Q: What does r²SCAN-D4//PBE0-D3(BJ) give for the gas-phase reaction GaH2F → GaH + HF (remark: not checked against measurements)?
A: The reaction enthalpy change, ΔH_rxn (298 K) is 177.9 kJ/mol.

Task: estimate the PBE0-D3(BJ)//ωB97X-D3(BJ) result for the gas-phase reaction SiCl(CH3)3 + cyclo[CH2SiH2CH2SiH2] → Si(CH3)3(CH2SiH2CH2SiH2Cl) (second reactant: a molecular model of a carbosilane ring of two Si; surface modeled: a low-k organosilicate) (remark: not checked against measurements).
Answer: enthalpy change from reactants to products at 298 K -78.0 kJ/mol

Q: What does PBE0-D3(BJ) give for the gas-phase reaction InH2Et → InH + C2H6 (remark: not checked against measurements)?
A: The reaction enthalpy change, ΔH_rxn (298 K) is -27.5 kJ/mol and the entropy of reaction, ΔS_rxn (T = 298 K, P = 1 bar) is 110 J/(mol K).

Q: What does PW6B95-D3(BJ)//ωB97X-D3(BJ) give for the gas-phase reaction HfCp2Cl2 + C6H5OH → Hf(OC6H5)Cp2Cl + HCl (second reactant: a molecular model of a phenolic hydroxyl; surface modeled: an oxidised carbon mask, or a resist) (remark: not checked against measurements)?
A: The enthalpy change from reactants to products at 298 K is 21.2 kJ/mol.

Task: estimate the ωB97M(2)//PBE0-D3(BJ) result for the gas-phase reaction Al(iPr)3 + HF → Al(iPr)2F + C3H8.
Answer: reaction enthalpy change, ΔH_rxn (298 K) -211.6 kJ/mol

Task: estimate the r²SCAN-D4//ωB97X-D3(BJ) result for the gas-phase reaction H2O + SiCl(OSiH3)3 → HCl + Si(OH)(OSiH3)3 (second reactant: a molecular model of a chloride; surface modeled: silica) (remark: not checked against measurements).
Answer: enthalpy change from reactants to products at 298 K -13.7 kJ/mol

Task: estimate the CCSD(T)//ωB97X-D3(BJ) result for the gas-phase formation of MoH(O)F3 and Al(CH3)2F from MoOF4 and AlH(CH3)2 via ligand exchange (remark: not checked against measurements).
Answer: enthalpy change from reactants to products at 298 K -90.6 kJ/mol

Q: What does CCSD(T)//PBE0-D3(BJ) give for the gas-phase reaction Ti(NHtBu)(OMe)3 → Ti(NH2)(OMe)3 + Me2C=CH2 (remark: not checked against measurements)?
A: The reaction enthalpy change, ΔH_rxn (298 K) is 77.4 kJ/mol.

Task: estimate the r²SCAN-D4//ωB97X-D3(BJ) result for the gas-phase insertion reaction of SiCl2 with SiHCl3 giving SiHCl2SiCl3.
Answer: enthalpy change from reactants to products at 298 K -148.5 kJ/mol

Task: estimate the PBE0-D3(BJ)//ωB97X-D3(BJ) result for the gas-phase formation of TaHCl4 and AlH2Cl from TaCl5 and AlH3 via ligand exchange (remark: not checked against measurements).
Answer: enthalpy change from reactants to products at 298 K -41.7 kJ/mol

Task: estimate the PW6B95-D3(BJ)//ωB97X-D3(BJ) result for the gas-phase conversion of Ga(CH3)3 to Ga(CH3)2I via protonolysis by HI with release of CH4.
Answer: enthalpy change from reactants to products at 298 K -165.0 kJ/mol

Q: What does PBE0-D3(BJ) give for the gas-phase reaction GaCl2(OiPr) → GaHCl2 + Me2CO (remark: not checked against measurements)?
A: The reaction enthalpy change, ΔH_rxn (298 K) is 93.1 kJ/mol and the entropy of reaction, ΔS_rxn (T = 298 K, P = 1 bar) is 172 J/(mol K).

Q: What does r²SCAN-D4//ωB97X-D3(BJ) give for the gas-phase formation of GaClF2 and BCl2F from GaF3 and BCl3 via ligand exchange (remark: not checked against measurements)?
A: The enthalpy change from reactants to products at 298 K is -94.7 kJ/mol.

Task: estimate the CCSD(T)//ωB97X-D3(BJ) result for the gas-phase ligand exchange MoOF4 + BH3 → MoH(O)F3 + BH2F (remark: not checked against measurements).
Answer: enthalpy change from reactants to products at 298 K -39.7 kJ/mol

Q: What does r²SCAN-D4//PBE0-D3(BJ) give for the gas-phase reaction ZnCp2 + H2O → ZnCp(OH) + CpH (remark: not checked against measurements)?
A: The reaction enthalpy change, ΔH_rxn (298 K) is 15.9 kJ/mol.

Task: estimate the PBE0-D3(BJ)//ωB97X-D3(BJ) result for the gas-phase ligand exchange Cu(Me-amd) + SiH3N(CH3)2 → Cu(N(CH3)2) + SiH3N(C(CH3)(NCH3))(CH3) (Me-amd: N,N'-dimethylacetamidinate) (remark: not checked against measurements).
Answer: enthalpy change from reactants to products at 298 K 67.3 kJ/mol

Task: estimate the PBE0-D3(BJ)//ωB97X-D3(BJ) result for the gas-phase reaction Hf(CH3O)(MeCp)2(CH3) + cyclo[CH2SiH2CH2SiH2] → Hf(CH2SiH2CH2SiH2CH3)(CH3O)(MeCp)2 (second reactant: a molecular model of a carbosilane ring of two Si; surface modeled: a low-k organosilicate) (remark: not checked against measurements).
Answer: enthalpy change from reactants to products at 298 K -109.7 kJ/mol

Task: estimate the ωB97M-V//PBE0-D3(BJ) result for the gas-phase reaction HfEtCl3 → HfHCl3 + C2H4 (remark: not checked against measurements).
Answer: reaction enthalpy change, ΔH_rxn (298 K) 135.9 kJ/mol, Gibbs energy change on reaction at 298 K and 1 bar 94 kJ/mol, Gibbs energy change on reaction at 500 K and 1 bar 64 kJ/mol and Gibbs energy change on reaction at 700 K and 1 bar 34 kJ/mol

Task: estimate the r²SCAN-D4//PBE0-D3(BJ) result for the gas-phase reaction Nb(NEt2)5 + NH3 → Nb(NH2)(NEt2)4 + HNEt2 (remark: not checked against measurements).
Answer: reaction enthalpy change, ΔH_rxn (298 K) -19.2 kJ/mol

Task: estimate the ωB97M-V//PBE0-D3(BJ) result for the gas-phase reaction Rh(thd)(cod) + H2 → RhH(cod) + Hthd (cod: 1,5-cyclooctadiene, thd: 2,2,6,6-tetramethyl-3,5-heptanedionato) (remark: not checked against measurements).
Answer: reaction enthalpy change, ΔH_rxn (298 K) 175.1 kJ/mol, Gibbs energy change on reaction at 298 K and 1 bar 148 kJ/mol, Gibbs energy change on reaction at 500 K and 1 bar 128 kJ/mol and Gibbs energy change on reaction at 700 K and 1 bar 110 kJ/mol

Q: What does ωB97M(2)//PBE0-D3(BJ) give for the gas-phase reaction Ru(cymene)(tmm) → Ru(cymene) + tmm (cymene: p-cymene, tmm: trimethylenemethane) (remark: not checked against measurements; far from the other functionals; a species has a lower, rearranged form)?
A: The molar enthalpy of reaction at 298 K is 560.3 kJ/mol.

Q: What does PW6B95-D3(BJ)//ωB97X-D3(BJ) give for the gas-phase conversion of WF6 to WF5I via protonolysis by HI with release of HF (remark: the same calculation in ωB97M-V missed its lab check on transition metals' reaction enthalpies)?
A: The enthalpy change from reactants to products at 298 K is 52.0 kJ/mol.

Task: estimate the ωB97M-V//PBE0-D3(BJ) result for the gas-phase reaction AlMe3 + H2O → AlMe2(OH) + CH4 (remark: not checked against measurements).
Answer: reaction enthalpy change, ΔH_rxn (298 K) -143.8 kJ/mol, Gibbs energy change on reaction at 298 K and 1 bar -142 kJ/mol, Gibbs energy change on reaction at 500 K and 1 bar -141 kJ/mol and Gibbs energy change on reaction at 700 K and 1 bar -140 kJ/mol

Q: What does r²SCAN-D4//PBE0-D3(BJ) give for the gas-phase reaction SiF2(CH3)2 → SiF2CH2 + CH4 (remark: not checked against measurements)?
A: The molar enthalpy of reaction at 298 K is 283.9 kJ/mol.